With r²SCAN, we obtain for cadmium on the sodium site in disodium hexatitanate (space group C2/m) (1 out of 4) a total magnetic moment per cell of 1 μ_B and a largest on-site spin moment of 0.178 μ_B.
Calculations on arsenic on the tellurium site in cubic antiperovskite HNa3Te (1 out of 8) with r²SCAN yield a total magnetic moment per cell of 1 μ_B.
Calculations on Ag substituting for Sn in 4H-SnS2 (space group P63mc) (1 in 8) with Hartree-Fock (remark: doubtful) yield a total magnetic moment per cell of 0.500 μ_B and a largest on-site spin moment of 0.337 μ_B.
With r2SCAN+D3(BJ)-ATM, we obtain for nitrogen on the oxygen site (site 4 of 7) in Mg4O7Zn3 (space group Imm2) (with 2.86% nitrogen) a total magnetic moment per cell of 1 μ_B and a largest on-site spin moment of 0.431 μ_B.
Calculations on Ir substituting for Si (site 5 of 5) in SiC (space group P3m1) (1 in 20) with TM (remark: doubtful) yield a total magnetic moment per cell of 0.500 μ_B and a largest on-site spin moment of 0.192 μ_B.
Calculations on a neutral Np vacancy in NpOSe (space group P4/nmm) (24-atom cell) with GGA-PBEsol yield a total magnetic moment per cell of 17.25 μ_B and a largest on-site spin moment of 2.352 μ_B.
With GGA-PBEsol, we obtain for selenium on the chlorine site in Cl6K2S (space group Fm-3m) (1 out of 24) a total magnetic moment per cell of 1 μ_B and a largest on-site spin moment of 0.453 μ_B.
With r2SCAN+D3(BJ)-ATM, we obtain for the neutral iodine vacancy in HHfITe (space group R3m) (28 atoms per supercell) (remark: doubtful: the moment doesn't fit the electron count, so bands are partly filled on this k-mesh) a total magnetic moment per cell of 0.852 μ_B and a largest on-site spin moment of 0.046 μ_B.
With PBEsol+U+D3(BJ), we obtain for U2SiGeO7N (space group P1) (far pair) a total magnetic moment per cell of 6 μ_B and a largest on-site spin moment of 1.565 μ_B.
Calculations on Cu substituting for Zn in Sr3ZnPtO6 (space group R-3c) (1 in 4) with GGA-PBEsol yield a total magnetic moment per cell of 1 μ_B and a largest on-site spin moment of 0.548 μ_B.
With r²SCAN, we obtain for magnesium on the tantalum site in nickel tantalate (space group P4_2/mnm) (1 out of 8) a total magnetic moment per cell of 5 μ_B and a largest on-site spin moment of 1.425 μ_B.
With r²SCAN, we obtain for sulfur on the phosphorus site (site 1 of 3) in Al2B6N5P3 (space group P3m1) (with 8.33% sulfur) (remark: doubtful: the moment doesn't fit the electron count, so bands are partly filled on this k-mesh) a total magnetic moment per cell of 0.615 μ_B and a largest on-site spin moment of 0.008 μ_B.
Calculations on the neutral nitrogen vacancy (site 2 of 4) in AlInN2 (space group Pmn2_1) (32 atoms per supercell) with GGA-PBEsol (remark: doubtful) yield a total magnetic moment per cell of 0.088 μ_B and a largest on-site spin moment of 0.006 μ_B.
With GGA-PBEsol, we obtain for the neutral oxygen vacancy (site 2 of 2) in FeLiO6Ti2 (space group R3) (40 atoms per supercell) (remark: not the ground state) a total magnetic moment per cell of 18 μ_B and a largest on-site spin moment of 3.663 μ_B.
Calculations on Br substituting for S (site 4 of 4) in Ta2WVS8 (space group P-6m2) (1 in 24) with r2SCAN+rVV10 (remark: doubtful) yield a total magnetic moment per cell of 4.843 μ_B.
With rev-vdW-DF2, we obtain for Re substituting for Si in Ni2SiO4 (space group Fd-3m) (1 in 8) (remark: doubtful) a total magnetic moment per cell of 29 μ_B and a largest on-site spin moment of 1.547 μ_B.
With AM05, we obtain for the neutral magnesium vacancy in caesium magnesium bromide (space group P6_3/mmc) (30 atoms per supercell) (remark: doubtful: the moment doesn't fit the electron count, so bands are partly filled on this k-mesh) a total magnetic moment per cell of 1.805 μ_B and a largest on-site spin moment of 0.161 μ_B.
With DFT-LDA, we obtain for bismuth on the tungsten site (site 1 of 3) in SeTe3W2 (space group P-6m2) (1 out of 12) (remark: doubtful) a total magnetic moment per cell of 0.012 μ_B and a largest on-site spin moment of 0.004 μ_B.
Calculations on molybdenum on the niobium site (site 2 of 4) in Nb4O12V (space group P1) (1 out of 8) with r²SCAN (remark: doubtful: the cell isn't fully relaxed) yield a total magnetic moment per cell of 3 μ_B and a largest on-site spin moment of 1.191 μ_B.
Calculations on the neutral oxygen vacancy (1-fold site) in iron(II) sulphate (space group Pnma) (48 atoms per supercell) with r2SCAN+rVV10 yield a total magnetic moment per cell of 32 μ_B and a largest on-site spin moment of 3.531 μ_B.
Calculations on a neutral sodium-on-tin antisite in Na10Sn12Sr (space group I-43m) (46 atoms per supercell) with DD-PBE0 yield a total magnetic moment per cell of 1 μ_B.
With DFT-LDA, we obtain for the neutral lutetium vacancy in CaLu2O4 (space group Fd-3m) (28 atoms per supercell) a total magnetic moment per cell of 3 μ_B and a largest on-site spin moment of 0.335 μ_B.
Calculations on the neutral sodium vacancy (site 1 of 2) in I6InNa2Y (space group R3) (30 atoms per supercell) with PBEsol+SOC yield a total magnetic moment per cell of 0.987 μ_B, a largest on-site spin moment of 0.227 μ_B and a maximum absolute m_orb over all atomic sites of 0.019 μ_B.
Calculations on boron on the carbon site in CN2O2Y2 (space group P6_3/mmc) (1 out of 6) with GGA-PBEsol yield a total magnetic moment per cell of 1 μ_B and a largest on-site spin moment of 0.167 μ_B.